First-principles data

Formula & Space group & Theory & Remark & Energy relative to the composition-weighted average of Pb$_{3}$CdZnSe$_{5}$ and Sn$_{3}$CdZnSe$_{5}$ in their Cm forms [meV per atom] \\
\hline
ZnCdPbSn$_{2}$Se$_{5}$ & Cm, #8 & PET-OMat-S (machine-learned potential) & doubtful: the cell and its end members may not have kept one structure & -0.242 \\